crystal  system  theory  remark  mean Cl-Ga ICOHP (added Cl bonded to 1 Ga) [eV]  mean Cl-Ga bond order ICOBI (added Cl bonded to 1 Ga)
initially bare amorphous InGaZnO4 surface at an adsorbed HCl coverage of 6.0 nm⁻²  1.16 nm² cell  r2SCAN+rVV10  a rebuilt layer, which a real surface needn't reach; from a provisional projection; one patch of a glass that a learned potential made  -6.81  0.85
(0001) surface of GaN, three quarters of its topmost gallium atoms capped by NH2 and the remainder by NH3, after exchanging 5.7 NH2 per square nanometer for chlorine  1.05 nm² cell  r2SCAN+rVV10  from a provisional projection; the polar slab has an unscreened field  -6.13  0.75